Ga-on-Hf substitutional defect near the amorphous HfO2/amorphous InGaZn4O7 heterointerface, z = 0.4 Å into a-HfO2 (z = 0 at interface 2), bonding neighbors: 7 O / HISS (remark: one site in one model; involves a charge at which the stack's own anions bond to each other; the same calculation in HSE06 missed its lab check) / Hubbard U of the defect level, U_eff, with q = 0 as the middle charge state -0.90 eV